First-principles data

| formula | symmetry | system | functional | remark | result |
|---|---|---|---|---|---|
| Sb4SeTe5 | C2/m | uniaxial strain ∥ [100]: -0.5% | PET-OMAD-S (machine-learned potential) | - | elastic strain energy 0.063 meV per atom; uniaxial stress (tension positive) -0.135 GPa |
| silver sulfide bromide | R3 | - | optB88-vdW | doubtful: it includes the strain energy of another functional's geometry | formation energy from the elements -0.25 eV per atom |